At the HSE06 hybrid DFT level, a V2Pt(001) slab in Fmmm (17.6 Å thick layer) shows a density of states within about 0.2 eV of the Fermi level of 0.851 states/eV per atom.